Relaxed structures from a DFT study of Al(N(CH3)2)3 adsorbed on Al-terminated θ-CuAl2(001) precovered with 2.2 hfac per nm²

They can include metastable forms and reference structures, such as a clean host or a free molecule. Learned potentials proposed many of the starting structures, and made any amorphous part.

A slab (Al81C26Cu30F24H22N3O8), relaxed in rev-vdW-DF2 with the first 60 atoms held:
194
Lattice="13.5152 0 0 0 13.5152 0 0 0 32.5" pbc="T T F"
Al 2.275 0.068 6
Al 5.474 0.428 6
Al 13.447 2.275 6
Al 3.131 2.635 6
Al 7.681 2.771 6
Al 10.88 3.131 6
Al 5.338 4.978 6
Al 8.537 5.338 6
Al 13.087 5.474 6
Al 2.771 5.834 6
Al 10.744 7.681 6
Al 0.428 8.041 6
Al 4.978 8.177 6
Al 8.177 8.537 6
Al 2.635 10.384 6
Al 5.834 10.744 6
Al 10.384 10.88 6
Al 0.068 11.24 6
Al 8.041 13.087 6
Al 11.24 13.447 6
Cu 0 0 7.218
Cu 9.461 1.352 7.218
Cu 5.406 2.703 7.218
Cu 1.352 4.055 7.218
Cu 10.812 5.406 7.218
Cu 6.758 6.758 7.218
Cu 2.703 8.109 7.218
Cu 12.164 9.461 7.218
Cu 8.109 10.812 7.218
Cu 4.055 12.164 7.218
Al 3.987 0.924 8.435
Al 7.186 1.284 8.435
Al 11.736 1.42 8.435
Al 1.42 1.779 8.435
Al 9.393 3.627 8.435
Al 12.592 3.987 8.435
Al 3.627 4.122 8.435
Al 6.826 4.482 8.435
Al 1.284 6.33 8.435
Al 4.482 6.69 8.435
Al 9.033 6.826 8.435
Al 12.232 7.186 8.435
Al 6.69 9.033 8.435
Al 9.888 9.393 8.435
Al 0.924 9.529 8.435
Al 4.122 9.888 8.435
Al 12.096 11.736 8.435
Al 1.779 12.096 8.435
Al 6.33 12.232 8.435
Al 9.529 12.592 8.435
Cu 0 0 9.653
Cu 9.461 1.352 9.653
Cu 5.406 2.703 9.653
Cu 1.352 4.055 9.653
Cu 10.812 5.406 9.653
Cu 6.758 6.758 9.653
Cu 2.703 8.109 9.653
Cu 12.164 9.461 9.653
Cu 8.109 10.812 9.653
Cu 4.055 12.164 9.653
Al 2.837 5.829 10.733
Al 8.249 8.524 10.716
Al 2.309 0.103 10.789
Al 5.499 0.433 10.77
Al 13.471 2.3 10.816
Al 3.163 2.648 10.847
Al 10.932 3.14 10.777
Al 8.532 5.326 10.822
Al 0.422 7.978 10.839
Al 0.135 11.232 10.756
Al 8.034 13.1 10.843
Al 11.204 13.43 10.843
Al 7.691 2.788 10.865
Al 5.37 4.992 10.852
Al 13.102 5.445 10.941
Al 10.81 7.679 10.858
Al 4.982 8.168 10.898
Al 2.715 10.381 10.871
Al 5.84 10.718 10.868
Al 10.366 10.874 10.912
Cu 13.483 0.041 12.12
Cu 9.485 1.407 12.134
Cu 5.447 2.74 12.074
Cu 1.418 4.059 12.125
Cu 6.775 6.743 12.142
Cu 2.728 8.172 12.143
Cu 8.112 10.827 12.104
Cu 10.877 5.45 12.171
Cu 12.152 9.476 12.159
Cu 4.113 12.144 12.167
Al 11.831 1.671 13.011
Al 9.386 3.752 13.033
Al 9.094 7.086 12.957
Al 0.938 9.698 12.997
Al 12.046 11.812 13.036
Al 1.591 1.734 13.07
Al 3.712 4.276 13.117
Al 1.496 6.321 13.103
Al 6.798 9.045 13.071
Al 1.76 12.205 13.076
Al 6.384 12.466 13.135
Al 4.147 0.923 13.157
Al 7.221 1.507 13.312
Al 4.498 6.851 13.347
Al 9.179 12.789 13.301
Al 12.746 4.084 13.418
Al 6.46 4.633 13.406
Al 12.073 7.354 13.425
Al 9.921 9.566 13.457
Al 3.85 10.09 13.485
O 7.964 3.97 14.295
O 0.069 6.581 14.299
O 5.373 9.296 14.286
O 10.605 12.133 14.27
O 7.843 12.579 14.64
O 5.185 4.295 14.768
C 7.727 2.683 15.012
C 13.197 5.351 15.045
O 11.11 7.51 14.957
C 5.008 8.046 15.019
O 2.916 10.197 15.029
C 10.311 10.911 15.084
F 10.103 2.907 15.224
F 2.052 5.16 15.319
F 7.387 7.992 15.255
F 12.69 10.961 15.271
C 8.026 11.777 15.733
C 5.435 3.405 15.771
C 8.963 2.443 15.872
C 6.557 2.682 15.903
C 12.025 5.528 15.928
C 11.138 6.536 15.881
C 6.194 7.738 15.916
C 3.835 8.177 15.915
C 2.946 9.185 15.91
C 9.11 11.015 15.942
C 0.837 4.999 15.967
C 11.515 10.844 16.012
F 9.171 1.137 16.136
F 3.22 2.669 16.135
F 5.689 11.648 16.113
F 0.635 8.795 16.215
F 8.878 5.941 16.252
F 6.204 6.455 16.316
F 0.745 3.718 16.378
H 6.613 1.99 16.743
C 4.303 3.241 16.747
H 11.909 4.77 16.703
H 3.728 7.38 16.655
F 11.582 9.718 16.723
C 6.895 11.887 16.716
C 9.968 6.535 16.832
H 9.131 10.399 16.844
C 1.776 9.192 16.864
F 11.558 11.884 16.885
F 6.259 8.505 17.034
F 8.952 3.088 17.06
F 0.934 5.771 17.072
F 3.886 4.434 17.243
F 9.583 7.785 17.183
F 6.806 13.149 17.229
F 1.534 10.43 17.354
F 4.624 2.453 17.793
F 7.017 11.04 17.75
F 1.942 8.355 17.91
F 10.222 5.846 17.969
H 6.407 5.018 18.525
H 4.519 10.505 18.865
H 4.313 8.748 19.058
H 7.925 5.67 19.186
C 6.894 5.394 19.447
H 10.182 9.343 19.357
H 4.216 5.888 19.465
C 4.53 9.676 19.602
H 8.705 10.31 19.628
N 6.176 6.525 20.006
C 9.374 9.565 20.083
H 6.936 4.545 20.16
Al 6.879 8.158 20.222
H 10.322 7.06 20.348
N 5.805 9.59 20.288
H 3.695 9.86 20.308
H 6.192 11.681 20.327
C 4.806 6.188 20.354
N 8.644 8.364 20.446
H 4.299 7.041 20.826
C 9.511 7.361 21.039
H 9.855 10.036 20.964
C 6.125 10.808 21.008
H 4.771 5.339 21.065
H 8.942 6.459 21.308
H 7.085 10.714 21.535
H 5.348 11.045 21.762
H 9.993 7.741 21.962

A slab (Al80C20Cu30F24H4O8), relaxed in rev-vdW-DF2 with the first 60 atoms held:
166
Lattice="13.5152 0 0 0 13.5152 0 0 0 32.5" pbc="T T F"
Al 2.275 0.068 6
Al 5.474 0.428 6
Al 13.447 2.275 6
Al 3.131 2.635 6
Al 7.681 2.771 6
Al 10.88 3.131 6
Al 5.338 4.978 6
Al 8.537 5.338 6
Al 13.087 5.474 6
Al 2.771 5.834 6
Al 10.744 7.681 6
Al 0.428 8.041 6
Al 4.978 8.177 6
Al 8.177 8.537 6
Al 2.635 10.384 6
Al 5.834 10.744 6
Al 10.384 10.88 6
Al 0.068 11.24 6
Al 8.041 13.087 6
Al 11.24 13.447 6
Cu 0 0 7.218
Cu 9.461 1.352 7.218
Cu 5.406 2.703 7.218
Cu 1.352 4.055 7.218
Cu 10.812 5.406 7.218
Cu 6.758 6.758 7.218
Cu 2.703 8.109 7.218
Cu 12.164 9.461 7.218
Cu 8.109 10.812 7.218
Cu 4.055 12.164 7.218
Al 3.987 0.924 8.435
Al 7.186 1.284 8.435
Al 11.736 1.419 8.435
Al 1.419 1.779 8.435
Al 9.393 3.627 8.435
Al 12.591 3.987 8.435
Al 3.627 4.122 8.435
Al 6.826 4.482 8.435
Al 1.284 6.33 8.435
Al 4.482 6.69 8.435
Al 9.033 6.826 8.435
Al 12.232 7.186 8.435
Al 6.69 9.033 8.435
Al 9.889 9.393 8.435
Al 0.924 9.529 8.435
Al 4.122 9.889 8.435
Al 12.096 11.736 8.435
Al 1.779 12.096 8.435
Al 6.33 12.232 8.435
Al 9.529 12.591 8.435
Cu 0 0 9.653
Cu 9.461 1.352 9.653
Cu 5.406 2.703 9.653
Cu 1.352 4.055 9.653
Cu 10.812 5.406 9.653
Cu 6.758 6.758 9.653
Cu 2.703 8.109 9.653
Cu 12.164 9.461 9.653
Cu 8.109 10.812 9.653
Cu 4.055 12.164 9.653
Al 5.543 0.424 10.738
Al 10.958 3.113 10.729
Al 5.003 8.255 10.747
Al 3.12 2.587 10.847
Al 5.322 5.002 10.843
Al 13.115 5.539 10.829
Al 2.764 5.854 10.754
Al 8.241 8.534 10.794
Al 2.619 10.434 10.811
Al 0.1 11.231 10.81
Al 11.213 13.373 10.811
Al 2.272 0.034 10.927
Al 0.008 2.249 10.859
Al 7.664 2.774 10.893
Al 8.527 5.321 10.853
Al 10.82 7.691 10.862
Al 0.436 8.075 10.932
Al 5.866 10.788 10.852
Al 10.403 10.83 10.939
Al 8.076 13.072 10.851
Cu 2.684 8.199 12.045
Cu 9.428 1.337 12.147
Cu 5.388 2.743 12.086
Cu 10.804 5.475 12.142
Cu 6.789 6.788 12.139
Cu 8.17 10.794 12.116
Cu 4.12 12.216 12.115
Cu 0.037 0.012 12.164
Cu 1.399 4.05 12.157
Cu 12.247 9.453 12.206
Al 11.734 1.53 12.975
Al 9.393 3.664 13.031
Al 12.533 4.015 13.03
Al 4.108 0.954 13.085
Al 3.728 4.331 13.144
Al 4.495 6.997 13.116
Al 9.096 7.069 13.065
Al 6.636 9.096 13.063
Al 4.125 9.947 13.1
Al 12.125 11.791 13.092
Al 6.431 12.411 13.114
Al 6.561 4.666 13.273
Al 1.785 6.273 13.271
Al 1.047 9.645 13.302
Al 7.154 1.484 13.353
Al 10.016 9.499 13.436
Al 1.902 12.175 13.395
Al 9.197 12.731 13.384
Al 1.131 1.975 13.459
Al 12.056 7.267 13.485
O 0.199 6.432 14.124
O 2.662 1.218 14.26
O 7.955 3.979 14.283
O 10.666 12.059 14.321
O 5.211 4.542 14.588
O 7.871 12.479 14.729
O 1.423 9.056 14.927
O 0.193 2.093 14.996
C 7.568 2.741 15.034
C 2.322 13.491 15.015
C 10.37 10.803 15.065
F 11.99 4.564 15.154
F 4.706 13.456 15.225
F 9.936 2.639 15.258
C 12.941 6.791 15.334
F 12.734 10.795 15.388
C 5.345 3.741 15.691
C 8.062 11.577 15.737
C 1.152 0.107 15.913
C 0.254 1.106 15.903
C 6.377 2.911 15.9
C 9.155 10.823 15.894
C 3.508 13.242 15.927
C 8.749 2.472 15.951
F 3.007 3.665 16.047
C 12.557 5.507 16.036
C 11.522 10.601 16.027
F 5.829 10.882 15.97
C 1.055 8.561 16.097
F 11.478 0.682 16.294
C 0.144 7.595 16.326
F 8.726 1.222 16.445
F 3.519 11.99 16.393
F 11.501 9.354 16.537
F 0.089 4.857 16.589
C 4.209 3.938 16.658
H 9.165 10.125 16.732
C 6.887 11.419 16.659
H 1.071 12.85 16.68
H 6.359 2.303 16.807
C 12.63 1.125 16.895
F 3.592 0.564 16.982
F 8.835 3.324 17
F 11.634 5.712 16.987
F 3.119 9.235 17.049
F 4.135 5.232 17.061
F 11.533 11.457 17.07
F 6.471 12.605 17.164
F 12.371 2.371 17.349
C 1.778 9.211 17.261
H 13.459 7.359 17.371
F 1.38 10.51 17.417
F 4.303 3.163 17.747
F 7.139 10.596 17.693
F 12.851 0.331 17.961
F 1.56 8.591 18.439
